Simulation summary

Crystal; Case; Method; Remark; Result
a-InGaZnO4 at a low density of 4.75 g/cm³; "Zn atom (bonded to 4 O; 2.68 Å from the defect) at interstitial H (charge -1; as a hydroxyl; nearest metals Ga at 2.4 Å, In at 2.5 Å, Zn at 2.7 Å, In at 2.9 Å and In at 3.0 Å)"; HSE06 on r2SCAN geometries; "such values missed their lab check; a learned potential made the glass; metals trap two of the electrons, and in HSE06 such forms are almost never as stable as charge +1; the sign means little, as η is near 1"; quadrupole coupling C_Q of ⁶⁷Zn 29.2 MHz
amorphous In-Ga-Zn oxide (In:Ga:Zn = 1:1:4); Zn atom (bonded to 5 O at 1.99 to 2.23 Å), defect-free, quenched sample 1; HSE06 on r2SCAN geometries; "such values missed their lab check; a learned potential made the glass"; quadrupole coupling C_Q of ⁶⁷Zn -14.5 MHz
amorphous In-Zn oxide (In:Zn = 1:1); Zn atom (bonded to 4 O at 1.94 to 2.09 Å) (the higher in coupling of 2 such), defect-free, quenched sample 1; r2SCAN with semicore states; "such values missed their lab check; a learned potential made the glass"; quadrupole coupling C_Q of ⁶⁷Zn 28.8 MHz
amorphous In-Ga-Zn oxide (In:Ga:Zn = 1:1:2); "Zn atom (bonded to 3 O; to 4 O without the defect; 1.74 Å from the defect) at an O vacancy (charge 0; the missing O was bonded to 1 In, 1 Ga and 2 Zn; nearest metals Ga at 1.7 Å, Zn at 1.7 Å, In at 1.8 Å, Zn at 2.3 Å and In at 3.4 Å)"; LAK on r2SCAN geometries; "such values missed their lab check; a learned potential made the glass"; quadrupole coupling C_Q of ⁶⁷Zn -19.0 MHz
a-In-Zn-O (cation ratio In:Zn = 1:3); "Zn atom (bonded to 3 O; 3.93 Å from the defect) at interstitial H (charge +1; as a hydroxyl; nearest metals Zn at 2.5 Å, Zn at 2.5 Å, Zn at 2.6 Å, Zn at 2.6 Å and Zn at 2.6 Å)"; r2SCAN; "such values missed their lab check; a learned potential made the glass; includes a lasting rearrangement of the glass"; "quadrupole coupling C_Q of ⁶⁷Zn 47.4 MHz; field-gradient asymmetry η 0.51"
amorphous mixed oxide of indium, gallium and zinc in the atomic proportions 3:1:1; "Zn atom (bonded to 4 O; 3.14 Å from the defect) at interstitial H (charge -1; as a hydroxyl; nearest metals In at 2.7 Å, In at 2.8 Å, In at 2.9 Å, Ga at 2.9 Å and Zn at 3.1 Å)"; LAK on r2SCAN geometries; "such values missed their lab check; a learned potential made the glass; it may ionize in a larger cell; metals trap two of the electrons, and in HSE06 such forms are almost never as stable as charge +1; includes a lasting rearrangement of the glass"; quadrupole coupling C_Q of ⁶⁷Zn 31.7 MHz
amorphous In-Ga-Zn oxide (In:Ga:Zn = 4:2:3); Zn atom (bonded to 5 O at 1.97 to 2.26 Å), defect-free, quenched sample 4; LAK on r2SCAN geometries; "such values missed their lab check; a learned potential made the glass"; quadrupole coupling C_Q of ⁶⁷Zn 13.8 MHz
amorphous mixed oxide of indium, gallium and zinc in the atomic proportions 1:3:2; "Zn atom (bonded to 4 O; 2.62 Å from the defect) at an O vacancy (charge +2; the missing O was bonded to 1 Ga and 2 Zn; nearest metals Zn at 2.4 Å, Zn at 2.6 Å, Ga at 2.8 Å, Ga at 3.4 Å and Ga at 3.4 Å)"; r2SCAN; "such values missed their lab check; a learned potential made the glass"; "quadrupole coupling C_Q of ⁶⁷Zn -32.0 MHz; field-gradient asymmetry η 0.87"
amorphous In-Ga-Zn oxide (In:Ga:Zn = 1:3:6); "Zn atom (neighbours O at 1.90, 1.94 and 2.08 Å; H at 1.72 Å; nearest metal In at 2.84 Å; 1.72 Å from the defect) at an O vacancy holding two H (charge 0; as two H on metals; the missing O was bonded to 1 In, 1 Ga and 1 Zn; nearest metals Ga at 2.2 Å, Zn at 2.2 Å, In at 2.3 Å, Zn at 3.3 Å and Zn at 3.5 Å)"; r2SCAN; "such values missed their lab check; a learned potential made the glass"; "quadrupole coupling C_Q of ⁶⁷Zn 24.3 MHz; field-gradient asymmetry η 0.63"